With HSE06, we obtain for C_{O}–K_{i} in alpha-quartz silicon(IV) oxide (remark: the host may rearrange around K_i(-1)) a binding energy of the complex (Fermi level at the conduction band minimum, > 0 is attractive) of 1.01 eV.

With HSE06, we obtain for F_{O}–Li_{Be} in wurtzite beryllium monoxide (remark: some electrons of F_O(-3) may be the host's own) a binding energy of the complex (Fermi level at the conduction band minimum, > 0 is attractive) of -1.58 eV.